Simulation summary

r2SCAN+rVV10 gives CsRbPb2As2 in #156 an electron mass (in the ab plane) of 0.26 m_e and an electron mass (along c) of 0.65 m_e.